Q: What does HSE06 ΔSCF on r²SCAN geometries give for an O atom (neighbours Ga at 1.93 Å (which has 4 O), Ga at 1.96 Å (4 O), Zn at 2.14 Å (4 O), In at 2.41 Å (5 O); 3.15 Å from the defect) at an O vacancy holding two H (charge 0; as two H on metals; the missing O was bonded to 2 In and 2 Zn; nearest metals Zn at 2.1 Å, In at 2.2 Å, Zn at 2.6 Å, In at 3.2 Å and Ga at 3.4 Å) in amorphous InGaZnO4 of low density (5.24 g/cm³) (remark: not checked against measurements; a learned potential made the glass; includes a lasting rearrangement of the glass)?
A: The oxygen 1s core-level binding energy minus its mean value in the film without defects is 0.85 eV.